First-principles data

compound, symmetry, system, method, remark, result, expt.
Ta₆Nb₅ intermetallic, "C2/m, #12", "(0 0 1) surface, 12.4 Å film", DFT-r2SCAN, -, density of states within about 0.2 eV of the Fermi level 1.280 states/eV per atom, -
SrN₆ (strontium nitride), "Fddd, #70", "O replacing N (O_N) (3-fold site), 1 in 36", DFT-r2SCAN, -, net spin moment of the cell 1 μB; largest spin moment on one atom 0.203 μB, -
Ba₂MoO₄ (barium molybdenum oxide), "I4/mmm, #139", -, DFT-PBEsol, -, density of states within about 0.4 eV of the Fermi level 0.391 states/eV per atom, -
Pb₂CdSe₂Te, "Immm, #71", -, MS-B86bl, doubtful: it includes the strain energy of another functional's geometry, formation energy -0.39 eV/atom, -
Mg₃Rh₂Cu intermetallic, "P4/mmm, #123", "(1 1 0) surface, 8.9 Å film", DFT-r2SCAN, -, surface energy 1.53 J/m2, -
Nb5W4Al, P4/mmm, -, DFT-HSE06, -, density of states within about 0.2 eV of the Fermi level 0.371 states/eV per atom, -
Ti₃CoS₆ (titanium cobalt sulfide), "R3̄, #148", "neutral Ti vacancy defect (Vac_Ti) (site 1 of 2), 30-atom cell", DFT (LDA), doubtful: the result may owe much to the strain of another method's geometry, net spin moment of the cell 0.742 μB; largest spin moment on one atom 0.649 μB, -
SrV₃O₇ (strontium vanadium oxide), "Pmmn, #59", "Au replacing vanadium (Au_V) (10-fold site), 16.7% Au", r²SCAN+D3(BJ)-ATM, -, calculated widest gap near the Fermi level 0.384 eV; calculated gap between filled and empty levels 0.384 eV, -
Sc₃AsS₂, "P3̄m1, #164", -, DFT-PBEsol, -, volume 18.0 Å³/atom, -
Ga₃AlP₂As₂, "Fmm2, #42", -, GFN1-xTB (tight binding), -, elastic Debye temperature 329.9 K, -
TiAgAl₂ intermetallic, "P4mm, #99", "(1 1 0) surface, 10.5 Å film", DFT (LDA), -, work function 4.27 eV, -
Y3Cu2, Cmmm, "(100) surface, 8.9 Å film", DFT-PBEsol, -, density of states within about 0.2 eV of the Fermi level 1.232 states/eV per atom, -
RhPtAg, P4/nmm, -, MN15-L, -, density of states within about 0.4 eV of the Fermi level 0.877 states/eV per atom, -
Hf₄C₃S, "P6₃/mmc, #194", -, SCAN+rVV10, -, density of states within about 0.4 eV of the Fermi level 0.265 states/eV per atom, -
NaLa₂TlTe₄ (sodium lanthanum thallium telluride), "P2/m, #10", "neutral interstitial Cu atom (Cuᵢ), 32-atom cell", DFT-r2SCAN, -, largest shift of a host atom 0.406 Å, -
CoC₄N₂H₄Cl₂, "Cmmm, #65", "atomically thin sheet, 3 layers", PBEsol+DMFT, -, calculated band gap 1.15 eV, -
ZrTa3Al2C2, P3m1, "(11-20) surface, 7.8 Å film", HISS, -, work function 3.42 eV, -
ZnBi₂MnO₆ (zinc bismuth manganese oxide), "R3, #146", -, DD-PBE0, -, calculated widest gap near the Fermi level 2.040 eV; calculated gap between filled and empty levels 2.040 eV; largest spin moment on one atom 2.789 μB, -
Sn2S3Te, P3m1, -, HSE12s, -, density of states within about 0.4 eV of the Fermi level 0.156 states/eV per atom, -
SrRh2P2, I4/mmm, "neutral Sr vacancy, 25-atom cell, from the pure elements", DFT-HSE06, doubtful: it includes the strain energy of another functional's geometry, formation energy 2.44 eV, -
gallium-III, -, "(1 1 0) surface, 14.0 Å film", PBEsol+D3, doubtful: it includes the strain energy of another functional's geometry, surface energy 0.93 J/m2, Ga (Cmce): mean surface energy = 0.767 J/m² (283 to 293 K)
Ni2CuSn4, R-3m, "(10-11) surface, 7.1 Å film", DFT-HSE06, -, density of states within about 0.2 eV of the Fermi level 0.368 states/eV per atom, -
Al₆NAsSb₄, "C2, #5", "neutral Sb vacancy defect (Vac_Sb) (site 4 of 4), 36-atom cell", DFT-HSE06, -, calculated gap between filled and empty levels 0.000 eV, -
La₂ScTiO₆ (lanthanum scandium titanium oxide), "P2₁/c, #14", "(0 1 0) surface, 11.3 Å film", DFT-HSE06, -, mean distance to the nearest neighbour 2.085 Å; distance between the film's outermost nuclei 10.37 Å; shortest distance between two atoms 1.859 Å, -